Computed values

Compound  System  Functional  Remark  Result
cleavage of hydrogen from surface-bound CH3C(CH3)NCHC, with CH3C(CH2)NCHC and H both staying adsorbed, on CoSi2(111) terminated by silicon  -  rev-vdW-DF2  not checked against measurements  reaction energy (each species adsorbed separately) 0.25 eV
bare Ru(0001)  reaction Hf(NMe2)4 → Hf(NMe2)3* + NMe2* (Hf(NMe2)4 = tetrakis(dimethylamido)hafnium) at a full inhibitor layer of 1,2,4-triazole (bound by triazole → C2H3N3*; 3.8 per nm²), less one molecule per cell,, 1.57 nm² cell  r2SCAN+rVV10  not checked against measurements; the inhibitors move aside, over an unknown barrier  reaction energy (from the separated reactants to the adsorbed products) -2.13 eV
methylated amorphous SiO2 (a model of SiOCH), with 2.8 Si-CH3 and 1.4 OH per nm²  reaction O-H* + Si3H8 → O-SiH2(SiH3)* + SiH4, 1.45 nm² cell  rev-vdW-DF2//r2SCAN+rVV10  not checked against measurements; one patch of a glass that a learned potential made; the slab may have a lower form  reaction energy (from the separated reactants to the adsorbed products) -1.19 eV; reaction energy (from the separated reactants to the separated products) -1.05 eV; desorption energy of the gaseous product 0.14 eV
Langmuir–Hinshelwood step Al(CH3)(a) + H(a) → Al(a) + CH4(a) on the (211) face of Rh  -  optB88-vdW//rev-vdW-DF2  this method puts whole depositions too far uphill  reaction energy (each species adsorbed separately) 0.18 eV
dissociation of SiH2F* into SiH2* and F* on Si-terminated hexagonal MoSi2(10-11)  -  r2SCAN+rVV10//rev-vdW-DF2  not checked against measurements; the surface itself rearranges; a pose with a barely broken bond is lower  reaction energy (each species adsorbed separately) -0.20 eV
SiH3N(CH3)2* → SiH2N(CH3)2* + H* on C49 TiSi2(021) (Si-terminated, a < c < b setting)  -  RPBE//rev-vdW-DF2  not checked against measurements; the surface itself rearranges  reaction energy (each species adsorbed separately) -0.32 eV
elementary step *HCHO → *HCO + *H on Ir(111) in the presence of 1.9 adsorbed MeCp per nm²  in-plane cell area 1.61 nm²  r2SCAN+rVV10//rev-vdW-DF2  not checked against measurements  reaction energy (each species adsorbed separately) -0.64 eV
reaction MoCl5* + Si* → MoCl4* + SiCl* on the Mo(110) surface  -  r2SCAN+rVV10//rev-vdW-DF2  this method puts whole depositions too far uphill  reaction energy (each species adsorbed separately) -0.42 eV
H-terminated Si(100)-(2×1) with one H per dimer atom  reaction Si-H* + SiH2(NEt2)2 → Si-SiH2(NEt2)* + HNEt2 (ligand exchange on a hydrogen-ended surface), A = 1.18 nm² per surface cell  rev-vdW-DF2//r2SCAN+rVV10  not checked against measurements; the by-product is still bonded  reaction energy (from the separated reactants to the adsorbed products, before desorption) 0.09 eV; desorption energy of the gaseous product -0.01 eV
amorphous SiCN:H dielectric whose H atomic fraction is 39% (represented by Si36N22C28H54)  reaction Si-CH3 + H2S → Si-SH + CH4 of one molecule with one Si-CH3 bond, for one 1.88 Å Si–C bond selected for low transition-state energy, attacked Si coordinated by 1 N and 3 C, leaving C by 3 H and 1 Si, at 106°, 112° and 116° to the breaking bond  r2SCAN on r2SCAN+rVV10 geometries  the same calculation in r2SCAN+rVV10 missed its lab check on reaction energies; the glass is a bond-switching model  reaction energy (from the free gas and the empty glass, with the by-product removed to the gas, negative if favourable) -0.81 eV
the reaction AlH(CH3)2* + RuCl2(CO)3* → AlH(CH3)2Cl* + RuCl(CO)3* on Al-terminated RuAl(100)  -  optB88-vdW//rev-vdW-DF2  this method puts whole depositions too far uphill  reaction energy (each species adsorbed separately) -0.64 eV
dissociation of Mo(HN(CH3)2)(NH2)* into Mo(NH2)* and HN(CH3)2* on Mo/N-terminated β-Mo2N(001)  -  r2SCAN+rVV10//rev-vdW-DF2  this method puts whole depositions too far uphill  reaction energy (each species adsorbed separately) -0.02 eV
the reaction CHOH* → COH* + H* on Si-terminated tetragonal WSi2(112)  -  r2SCAN+rVV10//rev-vdW-DF2  not checked against measurements; the surface itself rearranges  reaction energy (each species adsorbed separately) 0.01 eV
cleavage of bromine from surface-bound Al(CH3)3Br, with Al(CH3)3 and Br both staying adsorbed, on Al3Ti(110) terminated by aluminum  -  RPBE//rev-vdW-DF2  this method puts whole depositions too far uphill  reaction energy (each species adsorbed separately) -0.08 eV
CCCHCHCHO* → CCCHCCHO* + H* on Cu(111)  -  RPBE//rev-vdW-DF2  not checked against measurements  reaction energy (each species adsorbed separately) 0.70 eV
wurtzite CoO(0001) with 5.7 bridging OH per nm² (a model of cobalt's native oxide)  reaction [C6H5N]H* + MoCl5 → [C6H5N]MoCl4* + HCl at a full inhibitor layer of aniline (bound by aniline + OH* → C6H6N* + H2O; 3.6 per nm²), 1.40 nm² cell  rev-vdW-DF2//r2SCAN+rVV10  not checked against measurements; the separated products may be too high; this method nearly closes the oxide's gap  reaction energy (from the separated reactants to the separated products) -0.29 eV